First-principles data

r2SCAN meta-GGA gives orthorhombic Ca3Mn2O7 (space group Cmc21, orthorhombic) a total magnetic moment per atom of 0.0 Bohr magnetons per atom. PBE0 gives Ba5(BO3)3Cl (space group C2221, orthorhombic) a total magnetic moment per atom of 0.0 Bohr magnetons per atom.